With HSE06, we obtain for fluorine interstitial in a-Ga2O3 (fluoride site at q = -1, F–Ga bond lengths 2.03, 2.06 and 2.29 Å, EF at the CBM, referenced to ½F2) (remark: a learned potential made the glass; not checked against measurements; one site in one model) a formation energy in charge state -1 of -3.73 eV. With optB88-vdW//rev-vdW-DF2, we obtain for CHC on Ru(0001) with 3.9 preadsorbed N atoms per nm² (slab cell with a surface area of 1.02 nm²) (remark: the same calculation in rev-vdW-DF2 missed its lab check on clean surfaces; the layer rearranges into a higher form than its reference, and a lower one may exist; the search may have missed a lower arrangement of the layer) a reaction energy of formation from gaseous CH4 and gaseous H2 of 2.75 eV and a coverage-induced change in adsorption energy from the clean surface (positive if weaker) of 0.78 eV. Calculations on a Si vacancy close to the Si(001)/SiO2 interface in model no. 3 (distance to interface 2: 3.3 Å, within Si, site coordination: 4 Si, Fermi level: Si VBM, reference phase: Si) with r2SCAN (remark: one site in one model; the defect moves or rebonds away from this site; a nearby site is lower; not checked against measurements) yield a defect formation energy in charge state +1 of 3.44 eV. Calculations on F occupying the oxygen site in amorphous 1:1:2 In-Ga-Zn oxide (mean over sites, EF = Ec, versus ½F2 and ½O2) with r2SCAN (remark: a learned potential made the glass; not checked against measurements; some of its traps are shallow in r2SCAN, and may ionise in a larger cell) yield a formation energy in charge state -1 of 0.59 eV. Calculations on H_i near the SiO2/Si0.75Ge0.25(001) interface, Si0.75Ge0.25 strained to Si (0.4 Å into the amorphous SiO2 from interface 1, bonded to 1 Si at charge +1, bonded to 1 Si at charge -1, Fermi level at the VBM of Si0.75Ge0.25, against H2 molecules) with HISS (remark: one site in one model; includes a wider rearrangement of the stack; not checked against measurements) yield a defect formation energy in charge state -1 of 1.52 eV. Calculations on CH2NC(CH3)NC adsorbed on Ni-terminated δ-Ni2Si(100) (axes b < a < c) with optB88-vdW//rev-vdW-DF2 (remark: the same calculation in rev-vdW-DF2 missed its lab check) yield a ΔEf (vs. CH4(g), NH3(g), H2(g)) of 5.46 eV. With RPBE//rev-vdW-DF2, we obtain for CCCC adsorbed on the Mo(321) surface (remark: the same calculation in rev-vdW-DF2 missed its lab check) a reaction energy of formation from gaseous CH4 and gaseous H2 of 5.75 eV. Calculations on F occupying the oxygen site in amorphous 3:1:1 In-Ga-Zn oxide (replacing O that was bonded to Zn at 1.96, 2.06 and 2.14 Å and In at 2.08 Å, Fermi energy at the conduction band edge, with respect to ½F2 and ½O2) with HISS (remark: a learned potential made the glass; not checked against measurements; one site in one model; the ion has left its site, so it's more like an interstitial near a neutral vacancy) yield a formation energy in charge state -1 of 0.04 eV. With optB88-vdW//rev-vdW-DF2, we obtain for adsorbed SiCl2I on the Mo–Si-terminated t-MoSi2(110) surface (t = tetragonal) (remark: the same calculation in rev-vdW-DF2 missed its lab check) a formation energy relative to HCl(g), SiH4(g), HI(g) and H2(g) of -4.49 eV. With rev-vdW-DF2, we obtain for cyclo[C(CF3)CHC(CF3)OSiHO] adsorbed on Ir(111) (remark: this method missed its lab check) a formation energy with gas-phase HF, CH4, H2O, SiH4 and H2 molecules as reference of 5.66 eV. Calculations on Pt(CH3)(CO)2 adsorbate on PtSi(011) with Si termination, indexed with axes b < a < c with optB88-vdW//rev-vdW-DF2 (remark: the same calculation in rev-vdW-DF2 missed its lab check) yield a formation energy ΔEf with respect to solid platinum and gaseous CH4, H2O and H2 of 3.85 eV. Calculations on one Cl atom replacing one O atom in a-InGaZnO4 cooled at a rate of 270 K ps⁻¹ (site: O, original coordination: 2 Ga (1.90, 2.04 Å) + 2 In (2.12, 2.30 Å), Fermi level: CBM, reference states: ½Cl2 and ½O2) with DD-PBE0 (remark: a learned potential made the glass; not checked against measurements; one site in one model) yield a formation energy in charge state -1 of 3.40 eV. Calculations on CHCHCHCHCH on Si-terminated MnP-type RhSi(011), axes b < a < c with r2SCAN+rVV10//rev-vdW-DF2 (remark: the same calculation in rev-vdW-DF2 missed its lab check) yield a reaction energy of formation from gaseous CH4 and gaseous H2 of 5.97 eV. Calculations on Al(N(CH3)2)2 adsorbed on Al-terminated θ-CuAl2(001) precovered with 13.7 O per nm² (slab cell with a surface area of 1.46 nm²) with optB88-vdW//rev-vdW-DF2 (remark: the same calculation in rev-vdW-DF2 missed its lab check on clean surfaces; the surface itself rearranges; the layer rearranges into a higher form than its reference, and a lower one may exist; the layer has a lower arrangement that the search missed; may include a further rebuilding of the surface) yield a formation energy ΔEf with respect to solid aluminum and gaseous CH4, NH3 and H2 of -1.03 eV and a coverage-induced change in adsorption energy from the clean surface (positive if weaker) of -2.16 eV. Calculations on SiI2OC(CH3)(CHC(CH3)(O)) adsorbed on Co/Si-terminated CoSi(100) with optB88-vdW//rev-vdW-DF2 (remark: the same calculation in rev-vdW-DF2 missed its lab check; an adsorbate has partly split; some starts fell apart, so it may be short-lived) yield a formation energy with gas-phase CH4, H2O, SiH4, HI and H2 molecules as reference of -0.07 eV. Calculations on CH3C(O)NCH adsorbed on Ni(111) with optB88-vdW//rev-vdW-DF2 (remark: the same calculation in rev-vdW-DF2 missed its lab check) yield a formation energy relative to CH4(g), NH3(g), H2O(g) and H2(g) of 3.29 eV. Calculations on a-Al2O3/a-SiO2 interface with a nearby oxygen vacancy (depth 4.4 Å in a-Al2O3 from interface 1, site with 3 Al bonds, Fermi level at the a-Al2O3 valence-band maximum, referenced to O2 molecules) with HISS (remark: one site in one model; not checked against measurements) yield a defect formation energy in charge state 0 of 6.45 eV, a defect formation energy in charge state -1 of 12.70 eV and a defect formation energy in charge state -2 of 18.73 eV. With RPBE//rev-vdW-DF2, we obtain for Si adatom on Rh(211) (remark: the same calculation in rev-vdW-DF2 missed its lab check) a reaction energy of formation from gaseous SiH4 and gaseous H2 of -2.06 eV. Calculations on surface-bound SiH3SiH2 on (210)-oriented TiSi (silicon termination, axial lengths b < c < a) with r2SCAN+rVV10//rev-vdW-DF2 (remark: the same calculation in rev-vdW-DF2 missed its lab check) yield a reaction energy of formation from gaseous SiH4 and gaseous H2 of -1.95 eV. Calculations on CHCHCHCHC/NiAl(110) with mixed Al/Ni termination with optB88-vdW//rev-vdW-DF2 (remark: the same calculation in rev-vdW-DF2 missed its lab check) yield a reaction energy of formation from gaseous CH4 and gaseous H2 of 6.28 eV. With DD-PBE0, we obtain for F occupying the oxygen site in amorphous 3:2:1 In-Ga-Zn oxide (original O coordination: 1 Ga at 1.87 Å, 2 Zn at 2.04 and 2.09 Å, 1 In at 2.10 Å, electron chemical potential at the CBM, referred to half a molecule each of F2 and O2) (remark: a learned potential made the glass; not checked against measurements; one site in one model) a formation energy in charge state +1 of -0.18 eV and a formation energy in charge state -1 of 1.06 eV. With rev-vdW-DF2, we obtain for Mo(cyclo[CCHCHCHCHCH])(C6H6) adsorbed on Si-terminated Mo3Si(110) (remark: this method missed its lab check) an E_form (ref. Mo(s), CH4(g), H2(g)) of 11.91 eV. Calculations on one N atom replacing one O atom in amorphous In-Zn oxide (In:Zn atomic ratio 1:2) (O site originally coordinated by Zn (1.88 Å) and two In (2.03, 2.05 Å), EF at the CBM, referenced to ½N2 and ½O2) with HSE06 (remark: a learned potential made the glass; not checked against measurements, and a related check on crystals missed; a single hole may be bound too weakly; one site in one model) yield a formation energy in charge state 0 of 4.58 eV. With r2SCAN, we obtain for an N vacancy near the interface of Al2O3 on GaN(0001) (4.1 Å into the GaN from interface 1, the Ga face, (0001), of GaN against Al2O3, at a site bonded to 4 Ga, Fermi level at the VBM of GaN, against N2 molecules) (remark: one site in one model; not checked against measurements) a defect formation energy in charge state +3 of 2.08 eV, a defect formation energy in charge state +2 of 2.02 eV, a defect formation energy in charge state +1 of 1.94 eV, a defect formation energy in charge state 0 of 4.23 eV and a defect formation energy in charge state -1 of 6.67 eV. Calculations on SiHOCH(CH3)2(ads) on TiSi2(021) (C49 structure, Si termination, a < c < b) with optB88-vdW//rev-vdW-DF2 (remark: the same calculation in rev-vdW-DF2 missed its lab check; the surface itself rearranges) yield a formation energy relative to CH4(g), H2O(g), SiH4(g) and H2(g) of 0.55 eV. Calculations on the molecular N2 interstitial defect in amorphous InZnO (In/Zn = 5/1) (averaged over sites adjacent to voids, EF at the CBM, relative to N2 gas) with HSE06 (relaxed in HSE06) (remark: a learned potential made the glass; not checked against measurements; without dispersion) yield a formation energy in charge state 0 of 1.33 eV. With optB88-vdW//rev-vdW-DF2, we obtain for Ti(HBr)NBr3/TiN(100) with mixed N/Ti termination (remark: the same calculation in rev-vdW-DF2 missed its lab check) a formation energy ΔEf with respect to solid titanium and gaseous HBr, NH3 and H2 of -7.54 eV. With r2SCAN, we obtain for interstitial N2 in a-InGaZnO with In:Ga:Zn = 10:1:1 (at a site beside a void where it rests at charge 0 as an N2 molecule, with N bonded to In at 2.61 Å, In at 2.63 Å, and N bonded to Zn at 2.23 Å, Fermi level at the conduction band minimum, against N2 gas) (remark: a learned potential made the glass; not checked against measurements; without dispersion; one site in one model) a formation energy in charge state 0 of 1.12 eV. With HSE06, we obtain for hydrogen at an interstitial site near the junction of monoclinic-phase HfO2(001) and amorphous SiO2 (0.6 Å into the monoclinic HfO2 from interface 2, bonded to 1 O at charge +2, bonded to 1 Hf + 1 Si at charge -1, Fermi level at the VBM of monoclinic HfO2, against H2 molecules) (remark: one site in one model; its depth differs with its charge; not checked against measurements) a defect formation energy in charge state +1 of -2.96 eV and a defect formation energy in charge state -1 of 5.43 eV. Calculations on Al(C2H5)Cl adsorbed on Al-terminated γ-TiAl(110) with optB88-vdW//rev-vdW-DF2 (remark: the same calculation in rev-vdW-DF2 missed its lab check) yield a formation energy ΔEf with respect to solid aluminum and gaseous CH4, HCl and H2 of -1.21 eV. With optB88-vdW//rev-vdW-DF2, we obtain for ring-C6 adsorbed on Al-terminated Al3Ti(110) (ring-C6: a ring of bare carbon atoms) (remark: the same calculation in rev-vdW-DF2 missed its lab check; the surface itself rearranges) a reaction energy of formation from gaseous CH4 and gaseous H2 of 10.30 eV. Calculations on O vacancy near the amorphous SiO2/amorphous InGaZnO4 interface (model 2) (z = 5.5 Å into a-InGaZnO4 (z = 0 at interface 2), bonding neighbors: 3 Ga, 1 In, EF = 0 at the a-InGaZnO4 VBM, O2 molecules as chemical potential reference) with HISS (remark: one site in one model; not converged with the cell's size; not checked against measurements) yield a defect formation energy in charge state +1 of 0.93 eV and a defect formation energy in charge state 0 of 4.33 eV.